First-principles data

Crystal; Space group; Case; Method; Remark; Result; measured
Li₂Cu₄AlSi; P4/mmm; -; r2SCAN; -; net spin moment 0.0 Bohr magnetons per atom; -
MgAl2SiN4; Pmn21; -; r2SCAN+rVV10; -; ΔE_f -1.6 eV/atom; -
CaBi₄Nb₂O₁₁Te; Pmc2₁; (100) surface; r2SCAN; may be polar; surface energy σ 1.1 J m-2; -
HfSnGeO₆; Pna2₁; gap: HSE06; MPB, on r2SCAN with the gap of HSE06; -; short-wavelength limit of anomalous group-velocity dispersion in a waveguide 543 nm; -
NaAuGa₂Te₄; P1; -; r2SCAN+rVV10; -; ΔE_f -0.4 eV/atom; -
A-type Nd₂O₃; -; carriers: electrons; PBEsol, with HSE06's band energies; -; "electron mobility μ_e along the most favorable axis, from full electron–phonon matrix elements 33 cm2/V·s; basal-plane electron mobility (tetragonal, trigonal or hexagonal crystal) 33 cm2/V·s; electron mobility along the c axis of a tetragonal, trigonal or hexagonal crystal 27 cm2/V·s; n-type weighted mobility μ_n(m_d*/m_0)^(3/2) 42 cm2/V·s; electron transport relaxation time τ_e 14 fs; magnitude of the Seebeck coefficient at an electron concentration of 10¹⁸ cm⁻³ in that model 460 μV K⁻¹"; -
TlBaO3; Imma; -; r2SCAN; -; ΔE_f -1.5 eV/atom; -
calcite-type AlBO₃; -; temperature: 300; r2SCAN; -; "max. principal κ_L (300 K, BTE, r2SCAN) 45.20 W/(m K); isotopically pure average lattice thermal conductivity at 300 K (r2SCAN, BTE) 44.96 W/(m K); four-phonon contribution to the total scattering rate of heat-carrying phonons at 300 K (BTE, r2SCAN) 3.3 %; phonon MFP at 50% of cumulative κ_L at 300 K from the Boltzmann transport equation with r2SCAN 36.6 nm; lattice contribution to the thermal conductivity along a at 300 K (Boltzmann transport, r2SCAN functional) 45.20 W/(m K); r2SCAN lattice thermal conductivity κ_L in the b direction at 300 K from the phonon Boltzmann equation 45.20 W/(m K)"; -
ThAl₄C₄; P3̄m1; (0001) surface; r2SCAN; -; surface energy σ 1.3 J m-2; -
Sc₃BiSb₂; P6₃/mmc; -; r2SCAN; -; "mass per unit volume 6.22 g/cm3; signed distance to the hull of all other phases (positive above) 0 meV/atom; atomization energy per atom 4.28 eV/atom; DOS at the Fermi level 0.19 per eV per atom"; -
Al₇Si₂P₇; R3m; -; r2SCAN; -; net spin moment 0.0 Bohr magnetons per atom; -
zinc-blende MgSe; -; -; HSE06; -; volume per atom 26 Å3/atom; -
Ti₂BeB₃; Imm2; -; r2SCAN; -; volume per atom 9 Å3/atom; -
BeTe; F4̄3m; temperature: 300; Boltzmann equation in r2SCAN; -; "lattice thermal conductivity (κ_xx + κ_yy + κ_zz)/3 at 300 K in r2SCAN 77.7 W/(m K); 300 K lattice thermal conductivity (LTC) in the lowest-κ direction from r2SCAN Boltzmann transport calculations 77.73 W/(m K); lattice thermal conductivity anisotropy ratio κ_max/κ_min at 300 K (BTE, r2SCAN) 1.00; average relative linewidth ⟨Γ/ω⟩ at 300 K from the r2SCAN phonon Boltzmann equation 0.23 %; relative coherence contribution to the lattice thermal conductivity at 300 K (BTE, r2SCAN) 0.22 %"; -
Sc₁₈C₂O₆N₉H; Pmmm; -; r2SCAN; -; "ratio of the two largest principal plasma energies (smaller/larger) 0.98; solar absorptivity of a planar surface 56 %; daylight transmittance at a film thickness of 200 nm 2 %; plasmonic figure of merit −ε′/ε″ at 555 nm 0.00; reflectance (555 nm) 17 %; reflectance contrast between polarisations at 555 nm 7 points"; -
LiMoO₂; P1̄; temperature: 300; r2SCAN; -; lattice thermal conductivity along [001] at 300 K obtained by solving the BTE with r2SCAN force constants 4.84 W/(m K); -
GaTeI; Pnnm; -; HSE06+D3; -; net spin moment 0.0 Bohr magnetons per atom; -
PtPo₇O₁₆; C2/c; -; HSE06; -; computed minimum direct energy gap 3.01 eV; -
ZnAl₂GeN₄; I4̄2m; temperature: 300; r2SCAN; -; "max. principal κ_L (300 K, BTE, r2SCAN) 81.80 W/(m K); isotopically pure average lattice thermal conductivity at 300 K (r2SCAN, BTE) 86.59 W/(m K); four-phonon contribution to the total scattering rate of heat-carrying phonons at 300 K (BTE, r2SCAN) 2.8 %; phonon MFP at 50% of cumulative κ_L at 300 K from the Boltzmann transport equation with r2SCAN 333.9 nm; lattice contribution to the thermal conductivity along a at 300 K (Boltzmann transport, r2SCAN functional) 81.80 W/(m K); r2SCAN lattice thermal conductivity κ_L in the b direction at 300 K from the phonon Boltzmann equation 81.80 W/(m K)"; -
AlN; Pbam; -; r2SCAN; -; computed energy band gap 4.8 eV; AlN (phase not stated): band gap = 6.2 eV (298 K, second group's measurement, ±0.1 eV, optical absorption)
Be3SiAs2Se2; Pmc21; -; r2SCAN+rVV10; -; ΔE_f -0.6 eV/atom; -
NpWO₆; R3̄; -; r2SCAN+U; -; net spin moment 0.0 Bohr magnetons per atom; -
Be₂AlCN; R3m; -; r2SCAN; -; "modulus of rigidity (G) 168 GPa; Young's modulus E 393 GPa"; -
andalusite (Al₂SiO₅); -; -; r2SCAN; -; "mass per unit volume 3.15 g/cm3; signed distance to the hull of all other phases (positive above) -4 meV/atom; atomization energy per atom 6.46 eV/atom"; density = 3.2 g/cm³ (andalusite, 293 K)
RuMo₂Se₄; P1̄; -; r2SCAN+rVV10; -; K_0 53 GPa; -
A15 Nb₃Ga; Pm3̄n; -; PBEsol; -; "mass per unit volume 8.61 g/cm3; signed distance to the hull of all other phases (positive above) 44 meV/atom; DOS at the Fermi level 1.64 per eV per atom"; -